Computed values

With r2SCAN meta-GGA, we obtain for Pd$_3$CuGa$_4$ (space group R3) an elastic stiffness C15 of 0.8 GPa.
With r2SCAN+rVV10, we obtain for C$_{22}$H$_{28}$MnN$_4$O$_6$ (space group P$\bar{1}$) an elastic stiffness C44 of 7.6 GPa, an elastic stiffness C55 of 15.6 GPa, an elastic stiffness C66 of 5.6 GPa, an elastic stiffness C14 of -1.3 GPa, an elastic stiffness C15 of 6.7 GPa and an elastic stiffness C16 of 3.0 GPa.
Calculations on La$_5$Sn$_2$O$_{12}$ (space group C2/m) with r2SCAN meta-GGA yield an elastic stiffness C46 of 1.1 GPa.
Calculations on SrCaCuAu (space group Amm2) with r2SCAN meta-GGA yield an elastic stiffness C44 of 22.4 GPa, an elastic stiffness C55 of 23.3 GPa and an elastic stiffness C66 of 21.0 GPa.
With r2SCAN meta-GGA, we obtain for HoRu₂Ge₂ (space group I4/mmm, #139) an elastic stiffness C11 of 239 GPa, an elastic stiffness C12 of 118 GPa, an elastic stiffness C13 of 104 GPa, an elastic stiffness C33 of 228 GPa, an elastic stiffness C44 of 56.1 GPa and an elastic stiffness C66 of 93.5 GPa.
With r2SCAN+U, we obtain for NaFeP$_2$O$_6$F$_2$ (space group P2$_1$/c) an elastic stiffness C44 of 20.4 GPa, an elastic stiffness C55 of 22.5 GPa, an elastic stiffness C66 of 23.1 GPa, an elastic stiffness C15 of 3.0 GPa, an elastic stiffness C25 of 7.8 GPa and an elastic stiffness C35 of -4.4 GPa.
Calculations on BaAu4In (space group C2/m) with r2SCAN meta-GGA yield an elastic stiffness C11 of 107 GPa, an elastic stiffness C12 of 55.5 GPa, an elastic stiffness C13 of 66.6 GPa, an elastic stiffness C22 of 92.6 GPa, an elastic stiffness C23 of 65.1 GPa and an elastic stiffness C33 of 91.0 GPa.
Calculations on LaMgAgSi$_2$ (space group I$\bar{4}$m2) with r2SCAN meta-GGA yield an elastic stiffness C11 of 148 GPa, an elastic stiffness C12 of 41.1 GPa, an elastic stiffness C13 of 55.9 GPa, an elastic stiffness C33 of 126 GPa, an elastic stiffness C44 of 54.3 GPa and an elastic stiffness C66 of 46.2 GPa.
With r2SCAN+U, we obtain for Sr$_2$LaV$_3$O$_9$ (space group C2/m) an elastic stiffness C11 of 340 GPa, an elastic stiffness C12 of 115 GPa, an elastic stiffness C13 of 119 GPa, an elastic stiffness C22 of 325 GPa, an elastic stiffness C23 of 104 GPa and an elastic stiffness C33 of 329 GPa.
Calculations on TiTa$_6$C$_3$S$_6$ (space group C2/m) with r2SCAN meta-GGA yield an elastic stiffness C11 of 286 GPa, an elastic stiffness C12 of 72.8 GPa, an elastic stiffness C13 of 61.5 GPa, an elastic stiffness C22 of 286 GPa, an elastic stiffness C23 of 59.8 GPa and an elastic stiffness C33 of 175 GPa.
With r2SCAN+rVV10, we obtain for C$_4$H$_{12}$Cu$_2$F$_4$N$_2$O$_4$ (space group C2/c) an elastic stiffness C44 of 14.0 GPa, an elastic stiffness C55 of 8.4 GPa, an elastic stiffness C66 of 7.1 GPa, an elastic stiffness C15 of 8.4 GPa, an elastic stiffness C25 of 7.7 GPa and an elastic stiffness C35 of 6.9 GPa.
With r2SCAN+rVV10, we obtain for C$_{23}$H$_{18}$Ag$_2$N$_{12}$ (space group P1) an elastic stiffness C45 of -1.9 GPa, an elastic stiffness C46 of 1.5 GPa and an elastic stiffness C56 of -1.1 GPa.
With r2SCAN meta-GGA, we obtain for Ba2Ir7O18 (space group P-1) an elastic stiffness C45 of 7.4 GPa, an elastic stiffness C46 of -10.0 GPa and an elastic stiffness C56 of 7.6 GPa.
With r2SCAN meta-GGA, we obtain for Mn$_8$Ge$_2$B$_3$ (space group Pmmn) an elastic stiffness C11 of 239 GPa, an elastic stiffness C12 of 58.2 GPa, an elastic stiffness C13 of 79.3 GPa, an elastic stiffness C22 of 251 GPa, an elastic stiffness C23 of 58.8 GPa and an elastic stiffness C33 of 234 GPa.
With r2SCAN meta-GGA, we obtain for wurtzite-stannite Cu$_2$CdSnS$_4$ an elastic stiffness C11 of 110 GPa, an elastic stiffness C12 of 56.0 GPa, an elastic stiffness C13 of 45.1 GPa, an elastic stiffness C22 of 104 GPa, an elastic stiffness C23 of 46.5 GPa and an elastic stiffness C33 of 131 GPa.
Calculations on CaMnF5 (space group C2/c) with r2SCAN+U yield an elastic stiffness C11 of 166 GPa, an elastic stiffness C12 of 26.0 GPa, an elastic stiffness C13 of 54.1 GPa, an elastic stiffness C22 of 137 GPa, an elastic stiffness C23 of 63.6 GPa and an elastic stiffness C33 of 93.3 GPa.
With r2SCAN meta-GGA, we obtain for Ca$_2$Cu$_2$Al (space group C2/c) an elastic stiffness C46 of 2.1 GPa.
Calculations on V$_4$Mo$_5$Cr (space group P4/mmm) with r2SCAN meta-GGA yield an elastic stiffness C11 of 425 GPa, an elastic stiffness C12 of 158 GPa, an elastic stiffness C13 of 155 GPa, an elastic stiffness C33 of 420 GPa, an elastic stiffness C44 of 55.0 GPa and an elastic stiffness C66 of 59.8 GPa.
With r2SCAN meta-GGA, we obtain for FePd3Pt2 (space group Cmmm) an elastic stiffness C11 of 275 GPa, an elastic stiffness C12 of 185 GPa, an elastic stiffness C13 of 180 GPa, an elastic stiffness C22 of 279 GPa, an elastic stiffness C23 of 183 GPa and an elastic stiffness C33 of 272 GPa.
Calculations on La$_4$SbTe$_2$S (space group P2/m) with r2SCAN+rVV10 yield an elastic stiffness C46 of 24.8 GPa.
Calculations on CaCo2O4 (space group Pnma) with r2SCAN+U yield an elastic stiffness C11 of 367 GPa, an elastic stiffness C12 of 96.3 GPa, an elastic stiffness C13 of 135 GPa, an elastic stiffness C22 of 462 GPa, an elastic stiffness C23 of 137 GPa and an elastic stiffness C33 of 390 GPa.
Calculations on LiMgPdSn-type MnFeCoSi with r2SCAN meta-GGA yield an elastic stiffness C11 of 352 GPa, an elastic stiffness C12 of 181 GPa and an elastic stiffness C44 of 178 GPa.
Calculations on Ta$_2$IrPd (space group P4/mmm) with r2SCAN meta-GGA yield an elastic stiffness C11 of 445 GPa, an elastic stiffness C12 of 140 GPa, an elastic stiffness C13 of 166 GPa, an elastic stiffness C33 of 419 GPa, an elastic stiffness C44 of 130 GPa and an elastic stiffness C66 of 37.8 GPa.
Calculations on La2Co3Si5 (space group Ibam) with r2SCAN meta-GGA yield an elastic stiffness C44 of 89.4 GPa, an elastic stiffness C55 of 78.2 GPa and an elastic stiffness C66 of 98.9 GPa.
With r2SCAN meta-GGA, we obtain for HfZrCSe (space group P6$_3$mc) an elastic stiffness C11 of 297 GPa, an elastic stiffness C12 of 84.7 GPa, an elastic stiffness C13 of 97.7 GPa, an elastic stiffness C33 of 317 GPa and an elastic stiffness C44 of 131 GPa.
With r2SCAN+rVV10, we obtain for Cu(H$_2$PO$_2$)$_2$ (space group P2$_1$/c) an elastic stiffness C46 of -1.0 GPa.
Calculations on RbKHg2As2 (space group P-3m1) with r2SCAN+rVV10 yield an elastic stiffness C11 of 88.2 GPa, an elastic stiffness C12 of 37.7 GPa, an elastic stiffness C13 of 11.9 GPa, an elastic stiffness C33 of 32.0 GPa, an elastic stiffness C44 of 14.9 GPa and an elastic stiffness C14 of 1.5 GPa.
Calculations on AgCu$_4$F$_7$ (space group Imm2) with r2SCAN meta-GGA yield an elastic stiffness C44 of 14.0 GPa, an elastic stiffness C55 of 12.2 GPa and an elastic stiffness C66 of 17.4 GPa.
Calculations on CaP2N4 (space group Cc) with r2SCAN meta-GGA yield an elastic stiffness C11 of 160 GPa, an elastic stiffness C12 of 65.2 GPa, an elastic stiffness C13 of 127 GPa, an elastic stiffness C22 of 170 GPa, an elastic stiffness C23 of 93.1 GPa and an elastic stiffness C33 of 266 GPa.
Calculations on LaZn2Ga (space group Amm2) with r2SCAN meta-GGA yield an elastic stiffness C44 of 39.4 GPa, an elastic stiffness C55 of 37.0 GPa and an elastic stiffness C66 of 35.1 GPa.
Calculations on SrWF$_6$ (space group P$\bar{1}$) with r2SCAN+U yield an elastic stiffness C45 of -8.4 GPa, an elastic stiffness C46 of -2.8 GPa and an elastic stiffness C56 of -12.3 GPa.
Calculations on Sc$_3$PtZn$_3$Si$_2$ (space group P$\bar{6}$2m) with r2SCAN meta-GGA yield an elastic stiffness C11 of 176 GPa, an elastic stiffness C12 of 48.5 GPa, an elastic stiffness C13 of 104 GPa, an elastic stiffness C33 of 162 GPa and an elastic stiffness C44 of 83.7 GPa.